Crystal & System & Functional & Remark & Core-level Al 2p3/2 binding-energy shift (relative to Al bonded to 3 N in gaseous Al(NMe2)3) [eV] \\
\hline
bare α-Al2O3(0001) & Al atom (bonded to 3 N, and to 3 O of the surface) of intact adsorbed Al(NMe2)3, coverage 0.73 per nm² & HSE06 ΔSCF on r²SCAN+rVV10 geometries & not checked against measurements; partly dissociated, with a bond stretched by over 18% & 1.09 \\